First-principles data

HSE06 predicts that In substituting for Sb in Ba6PtSb2 in P31m (1 in 6) (remark: doubtful: it includes the strain energy of another functional's geometry) has a ΔE_sub of 1.7 eV. AM05 gives Sb substituting for Te in Sc2GeTe in R-3m (1 in 7) (remark: doubtful: it includes the strain energy of another functional's geometry) a ΔE_sub of 1.1 eV. AM05 gives Pb on the Sn site in tetragonal Cu2HgSnS4 in I-42m (1 in 4) (remark: doubtful: it includes the strain energy of another functional's geometry) a ΔE_sub of 0.8 eV. r2SCAN predicts that Pd on the Ir site (site 1 of 2) in cubic Ti6Ir7Al16 in Fm-3m (1 in 7) has a ΔE_sub of 0.3 eV. r2SCAN gives Ti on the Pt site in CuAu-type NiPt (1 in 16) a ΔE_sub of -1.8 eV. HSE06 predicts that P substituting for N in Ba2IrAgN in P4/mmm (1 in 6) has a ΔE_sub of -0.2 eV. MACE-MPA-0 (machine-learned potential) predicts that Ca substituting for Na (site 1 of 2) in Na2AgPbCl6 in R3 (1 in 8) has a ΔE_sub of -3.8 eV. LDA predicts that S on the Se site (site 1 of 8) in a sheet of ordered Hf0.6Ti0.4Se1.6Te0.4 (1 in 16) (remark: doubtful: it includes the strain energy of another functional's geometry) has a ΔE_sub of -0.6 eV. HSE06 gives Ge substituting for In in SrMg5In2 in Immm (1 in 6) (remark: doubtful: it includes the strain energy of another functional's geometry) a ΔE_sub of -0.4 eV. PBEsol predicts that Br on the N site (site 1 of 2) in hexagonal Ta2N in P-31m (1 in 9) has a ΔE_sub of 8.8 eV. PBEsol predicts that Cd on the Al site in cubic RuCuAl2 in Fm-3m (1 in 16) has a ΔE_sub of 1.6 eV. PBEsol gives vanadium on the Zr site in L12 ZrAl3 in Pm-3m (1 in 8) (remark: doubtful) a ΔE_sub of 1.7 eV. PBEsol gives Ga substituting for Zn (12-fold site) in Mg7YZn5 in C2 (1 in 10) (remark: doubtful) a ΔE_sub of -0.2 eV. PBEsol gives Pd on the Ni site (4-fold site) in orthorhombic Ca2Ni3ZnSi4 in C222 (1 in 9) a ΔE_sub of -0.6 eV. WC gives Te substituting for S in Cs4SSe in R-3m (1 in 4) (remark: doubtful: it includes the strain energy of another functional's geometry) a ΔE_sub of 0.3 eV. PET-OMat-S (machine-learned potential) gives Mo on the Au site in yuanjiangite (AuSn) (1 in 16) a ΔE_sub of 1.7 eV. TM predicts that Co on the Ir site (site 1 of 3) in orthorhombic La2TiIr4Ge3 in C222 (1 in 12) (remark: doubtful: it includes the strain energy of another functional's geometry) has a ΔE_sub of 0.7 eV. MACE-MPA-0 (machine-learned potential) gives Au on the Sn site in cubic Ti3Sn in Pm-3m (1 in 8) a ΔE_sub of 0.3 eV. rMS-RPBEl predicts that Pb substituting for Si in Zr6FeSi2 in P31m (1 in 6) (remark: doubtful: it includes the strain energy of another functional's geometry) has a ΔE_sub of 1.2 eV. PBEsol gives Pt on the Au site (next to 6 Au, 6 La and 2 Sr) in monoclinic SrLa5Au6 in C2/m (1 in 18) a ΔE_sub of -0.5 eV. MACE-MPA-0 (machine-learned potential) gives Zr substituting for Hf in Hf2Ni3Cu4 in C2/m (1 in 8) a ΔE_sub of 0.1 eV. MACE-MPA-0 (machine-learned potential) predicts that As on the Ge site (site 1 of 2) in cubic Fe2AlGe in Pm-3m (1 in 8) has a ΔE_sub of 0.2 eV. HSE06 predicts that Ge on the Ga site (site 2 of 3) in orthorhombic Ca2Au3Ga4Al in C222 (1 in 12) has a ΔE_sub of 0.4 eV. MACE-MPA-0+D3(BJ) (machine-learned potential) gives Hg on the Cd site in cinnabar-phase CdTe (1 in 12) a ΔE_sub of 0.5 eV. SevenNet-l3i5+D3(BJ) (machine-learned potential) gives S substituting for Cl (1-fold site) in Rb2PdHg2Cl8 in C2/m (1 in 16) a ΔE_sub of 1.6 eV. r²SCAN+D3(BJ) predicts that In on the Cu site in tetragonal CuTi2Te4 in I41/amd (1 in 4) (remark: doubtful: it includes the strain energy of another functional's geometry) has a ΔE_sub of 0.0 eV. r2SCAN predicts that Co on the Pt site in hexagonal LaIr3Pt2 in P6/mmm (1 in 12) has a ΔE_sub of 1.0 eV. r²SCAN+SOC predicts that Pd on the Au site (next to 2 Au and 8 Cu) in tetragonal Au5Cu4Al in P4/mmm (1 in 20) (remark: doubtful: it includes the strain energy of another functional's geometry) has a ΔE_sub of -0.2 eV. PET-OMat-S (machine-learned potential) gives Cu on the Ag site in tetragonal Y2AgSn in P4/mmm (1 in 8) a ΔE_sub of 0.4 eV. PBEsol gives Al on the Ga site in cubic ZrCu2Ga in Fm-3m (1 in 8) a ΔE_sub of -0.2 eV. HSE06 gives Cd on the Zn site in wurtzite-stannite Ag2ZnGeS4 (1 in 4) (remark: doubtful: it includes the strain energy of another functional's geometry) a ΔE_sub of 0.3 eV. r2SCAN gives Sn on the In site in tetragonal CdIn2Se4 in I41/amd (1 in 8) a ΔE_sub of 1.1 eV.